Simulation summary

- the aqueous cleavage of the Si-C bond of Si(CH2SiH3)2F-CH2SiH3 (a cluster model of SiC or SiCO) by OH⁻, 3 further explicit waters, etchant at 1 mol/L, associative path: ωB97M-V/C-PCM//B3LYP-D4 (remark: this method missed its lab check) Gibbs free energy of association of the separated reactants into the reactant complex at 25 °C 44.3 kJ/mol, Gibbs free energy of the first transition state (Si-O bond formation) relative to the separated reactants at 25 °C 49.6 kJ/mol, G(adduct intermediate) − G(separated reactants) at 25 °C 17.1 kJ/mol, Gibbs free energy change ΔG on going from the separated reactants to the second TS (Si–C scission and hydrogen transfer) at 25 °C 94.7 kJ/mol, ΔG of the product complex vs. separated reactants (25 °C) -91.0 kJ/mol
- aqueous cleavage of the Si-As bond of Si(OH)3-AsH2 (a cluster model of arsenic-doped silicon) by F⁻, with 3 extra explicit water molecules and 1 M etchant, via an associative route: ωB97M-V/SMD//B3LYP-D4 (remark: this method missed its lab check) Gibbs free energy of association of the separated reactants into the reactant complex at 25 °C 14.7 kJ/mol, Gibbs free energy of the first transition state (Si-F bond formation) relative to the separated reactants at 25 °C 38.8 kJ/mol, relative Gibbs energy of intermediate 1 (adduct, 25 °C, separated reactants = 0) 30.3 kJ/mol, ΔG of the second intermediate vs. separated reactants (bond broken, new group bound to the center, 25 °C) -3.5 kJ/mol, G(TS3, H transfer) − G(isolated reactants) at 25 °C 13.2 kJ/mol, ΔG of the product complex vs. separated reactants (25 °C) -51.3 kJ/mol
- the aqueous cleavage of the Si-O bond of Si(CH3)(OH)2-OSiH3 (a cluster model of a low-k organosilicate) by water (helped by NH4⁺), 3 further explicit waters, etchant at 1 mol/L, associative path: PBE0-D3(BJ)/SMD//B3LYP-D4 (remark: this method missed its lab check) Gibbs free energy of association of the separated reactants into the reactant complex at 25 °C 13.9 kJ/mol, ΔG(separated reactants → TS1) for Si-O formation with 2 H transfers at 25 °C 103.7 kJ/mol, G(adduct intermediate) − G(separated reactants) at 25 °C 104.0 kJ/mol, ΔG(TS2, Si–O cleavage + 2 H transfers) vs. separated reactants at 25 °C 103.3 kJ/mol, ΔG of the product complex vs. separated reactants (25 °C) 29.6 kJ/mol
- aqueous cleavage of the Si-O bond of SiF3-OAs(OH)2 (a cluster model of arsenic-doped oxide) by HF with H3O⁺, microsolvated by 3 additional H2O, c(preassociated etchant) = 1 mol/L, associative path: LC-ωPBE-D3(BJ)/SMD//B3LYP-D4 (remark: this method missed its lab check) Gibbs free energy of association of the separated reactants into the reactant complex at 25 °C 23.2 kJ/mol, relative Gibbs energy of TS1 (Si-F bond forming and H transfer, 25 °C, separated reactants taken as zero) 36.6 kJ/mol, relative Gibbs energy of intermediate 1 (adduct, 25 °C, separated reactants = 0) 11.1 kJ/mol, free energy of the second transition state (2 hydrogen transfers) with respect to the isolated reactants at 25 °C 20.3 kJ/mol, ΔG of the second intermediate vs. separated reactants (adduct, 25 °C) 18.8 kJ/mol, TS3 free energy referenced to the free reactants (Si-O bond making, 25 °C) 31.7 kJ/mol